Computed values

Within HSE06, S substituting for O in CuO (space group P42/mmc) (1 in 16) (remark: doubtful: a missing or small moment may come from starting with too little spin, or none) is found to have a mean density of states in a window of roughly ±0.4 eV centred on E_F of 0.380 states/eV per atom.
Within PBEsol, Cd substituting for Mn in Nb3MnS6 (space group P6322) (1 in 4) is found to have a mean density of states in a window of roughly ±0.4 eV centred on E_F of 0.356 states/eV per atom, a spin polarisation near the Fermi level of 39.84 %, a total magnetization of the cell of 11.57 μB and a largest atomic spin magnetic moment of 3.594 μB.
Within HSE06, a Rh substitutional on Co in AlCo₂YC (space group Cmcm) (1 in 12) is found to have a mean density of states in a window of roughly ±0.4 eV centred on E_F of 0.357 states/eV per atom.
A neutral Pt-on-Te antisite in Pt₂S₂SeTe (space group P2/m) (24-atom cell) was studied in mBEEF, where its mean density of states in a window of roughly ±0.4 eV centred on E_F equals 0.099 states/eV per atom.
A neutral Ag vacancy (site 1 of 2) in Ag₃CrS₄ (space group I-42m) (32-atom cell) was studied in r2SCAN, where its mean density of states in a window of roughly ±0.4 eV centred on E_F equals 0.378 states/eV per atom, its spin polarisation near the Fermi level equals 66.31 %, its total magnetization of the cell equals 3.009 μB and its largest atomic spin magnetic moment equals 1.573 μB.
An I substitutional on Se (site 2 of 2) in Y₆Ge₂SbSe₃ (space group P-1) (1 in 12) was studied in PBEsol, where its mean density of states in a window of roughly ±0.4 eV centred on E_F equals 0.253 states/eV per atom.
FeMnZrP₂ (space group I-4m2) was studied in r2SCAN, where its mean density of states in a window of roughly ±0.4 eV centred on E_F equals 0.538 states/eV per atom.
Within LAK, a neutral Y vacancy (next to 3 S and 3 Se) in Y₃SeS₂ (space group P-3m1) (24-atom cell) is found to have a mean density of states in a window of roughly ±0.4 eV centred on E_F of 0.376 states/eV per atom.
Within HSE06, Sc₆GeS₅ (space group C2/m) is found to have a mean density of states in a window of roughly ±0.4 eV centred on E_F of 0.361 states/eV per atom.
Within HSE06, a neutral Cu-on-Al antisite in AlZn₂Cu (space group I4/mmm) (36-atom cell) is found to have a mean density of states in a window of roughly ±0.4 eV centred on E_F of 0.269 states/eV per atom.
Pt₃MnLa₂As₄ (space group P-4m2) was studied in HSE06 (remark: not the ground state), where its mean density of states in a window of roughly ±0.4 eV centred on E_F equals 0.232 states/eV per atom, its spin polarisation near the Fermi level equals 4.10 % and its largest atomic spin magnetic moment equals 4.192 μB.
Within SG4, Lu substituting for Ti in γ-TiAl (space group P4/mmm) (1 in 16) is found to have a mean density of states in a window of roughly ±0.4 eV centred on E_F of 0.910 states/eV per atom.
Within r2SCAN, a neutral Ta vacancy (site 1 of 3) in Ta5CN4 (space group P-6m2) (40-atom cell) is found to have a mean density of states in a window of roughly ±0.4 eV centred on E_F of 0.247 states/eV per atom.
Within HSE06, an O substitutional on N (site 3 of 6) in Al₂In₂N₃Sb (space group Pm) (1 in 12) is found to have a mean density of states in a window of roughly ±0.4 eV centred on E_F of 0.093 states/eV per atom.
Within r2SCAN, a neutral Pt vacancy in BaPtGa3 (space group I4mm) (25-atom cell) is found to have a mean density of states in a window of roughly ±0.4 eV centred on E_F of 0.438 states/eV per atom.
Within r2SCAN, TiIrCo4 (space group F-43m) (remark: doubtful) is found to have a mean density of states in a window of roughly ±0.4 eV centred on E_F of 0.993 states/eV per atom, a spin polarisation near the Fermi level of -50.00 % and a largest atomic spin magnetic moment of 1.824 μB.